Ru(cyclo[CCHCHCHCHCH]) adspecies on the (10-11) surface of ruthenium was studied in rev-vdW-DF2, where its net Bader charge on the adsorbate equals -0.45 e, its work function change on adsorption (one adsorbate per 0.93 nm²) equals -0.92 eV and its highest harmonic wavenumber of the adsorbate equals 3071 cm-1.